Computed values

MACE-MPA-0 (machine-learned potential) predicts that an AgAl3(1 0 0) slab (Pmmn) (4.4 Å film) has a γ_surf of 0.85 J/m². r2SCAN meta-GGA predicts that an YbNi2Si2(1 0 0) slab (I4/mmm) (7.8 Å film) (remark: doubtful) has a γ_surf of 1.73 J/m². DFT (PBEsol) predicts that an YSbS3(0 1 0) slab (P21/m) (12.2 Å film) has a γ_surf of 0.57 J/m². HISS predicts that a LaCoSb2(1 0 0) slab (P4/nmm) (10.9 Å film) (remark: doubtful: it includes the strain energy of another functional's geometry) has a γ_surf of 0.89 J/m². SevenNet-0 (machine-learned potential) gives an OsRuP4(1 1 0) slab (P2/m) (5.0 Å film) a γ_surf of 0.57 J/m². HSE06 hybrid DFT predicts that the (110) surface of LiAlTe2 (I-42d) (11.2 Å film) has a γ_surf of 0.37 J/m². DFT-LDA predicts that the (001) surface of BaSiTe3 (P-1) (7.9 Å film) (remark: doubtful: it includes the strain energy of another functional's geometry) has a γ_surf of 0.28 J/m². HSE06 hybrid DFT predicts that a Mg3Y3Cu2Ga(10-10) slab (P-62m) (12.9 Å film) (remark: doubtful: it includes the strain energy of another functional's geometry) has a γ_surf of 1.24 J/m². SevenNet-l3i5 (machine-learned potential) predicts that a HfFeP(1 0 0) slab (Pnma) (9.3 Å film) has a γ_surf of 1.89 J/m². DFT-LDA gives a Hf2Ni2Zn3(1 0 0) slab (C2/m) (12.3 Å film) (remark: doubtful: it includes the strain energy of another functional's geometry) a γ_surf of 2.56 J/m². HSE06 hybrid DFT predicts that an YHf4Ru5(1 0 1) slab (P4/mmm) (12.7 Å film) (remark: doubtful: it includes the strain energy of another functional's geometry) has a γ_surf of 2.71 J/m². DFT (PBEsol) predicts that a KNaGe2As2(11-20) slab (P3m1) (5.7 Å film) has a γ_surf of 0.39 J/m². HSE06 hybrid DFT predicts that the (10-10) surface of TiCoGe (P63mc) (6.9 Å film) (remark: doubtful: it includes the strain energy of another functional's geometry) has a γ_surf of 2.53 J/m². SCAN+rVV10 gives a MgHfPt2Sb2(1 1 0) slab (I-42d) (8.9 Å film) (remark: doubtful: it includes the strain energy of another functional's geometry) a γ_surf of 1.61 J/m². DFT (PBEsol) gives a Ti2GeO6(0 0 1) slab (P42/mnm) (17.6 Å film) a γ_surf of 1.89 J/m². r2SCAN+SOC predicts that an YPd2Sb(11-20) slab (P63/mmc) (11.3 Å film) (remark: doubtful: it includes the strain energy of another functional's geometry) has a γ_surf of 1.17 J/m². N12-SX gives a SrSiAs2(1 1 0) slab (I-42d) (12.6 Å film) (remark: doubtful: it includes the strain energy of another functional's geometry) a γ_surf of 0.54 J/m². PET-OMAD-S (machine-learned potential) gives a La2AgCu(1 1 0) slab (P4/mmm) (7.9 Å film) a γ_surf of 0.75 J/m². optPBE-vdW gives a CaSc2Pd2(1 0 0) slab (P4/mbm) (7.8 Å film) (remark: doubtful: it includes the strain energy of another functional's geometry) a γ_surf of 1.18 J/m². DFT (PBEsol) gives a Ti2Ge(10-10) slab (P-62m) (11.9 Å film) a γ_surf of 2.37 J/m². r2SCAN+SOC gives the (100) surface of BaEr2NiO5 (Immm) (3.7 Å film) (remark: doubtful: it includes the strain energy of another functional's geometry) a γ_surf of 1.13 J/m². PET-MAD-S 1.6 (machine-learned potential) predicts that a Pd2PtGe2(1 0 0) slab (Cmc21) (5.7 Å film) has a γ_surf of 1.27 J/m². r2SCAN meta-GGA gives a Sr2AgBi(1 1 0) slab (Fm-3m) (14.0 Å film) a γ_surf of 0.54 J/m². MACE-MPA-0 (machine-learned potential) gives the (110) surface of TiTaFeCo (F-43m) (6.3 Å film) a γ_surf of 2.10 J/m². r2SCAN+rVV10 predicts that a Mo2AsS2(0 1 0) slab (P21/m) (6.3 Å film) has a γ_surf of 1.50 J/m². HSE06 hybrid DFT gives the (0 0 1) surface plane of indium monoarsenide (InAs) (P42/mnm) (10.8 Å film) a γ_surf of 0.50 J/m². When InAs (F-43m) is measured, the surface energy is 0.43 J/m² (single crystal, (110) face, indentation). DFT (PBEsol) predicts that the (001) surface of HgPb2Br4 (C2/m) (14.4 Å film) has a γ_surf of 0.13 J/m². N12 gives a RaAgPoF(1 0 0) slab (P4/nmm) (4.7 Å film) a γ_surf of 0.24 J/m². SevenNet-0 (machine-learned potential) gives a CaRhZn(0 1 0) slab (Pnma) (6.6 Å film) a γ_surf of 0.97 J/m². r2SCAN meta-GGA predicts that a ZrTaC2(1 0 0) slab (P4/nmm) (4.8 Å film) has a γ_surf of 3.53 J/m². HSE06 hybrid DFT gives a Rh3In4(0001) slab (R-3m) (21.7 Å film) (remark: doubtful: it includes the strain energy of another functional's geometry) a γ_surf of 1.07 J/m². N12 predicts that a Mg2NbIr(1 1 0) slab (F-43m) (9.0 Å film) (remark: doubtful: it includes the strain energy of another functional's geometry) has a γ_surf of 2.00 J/m².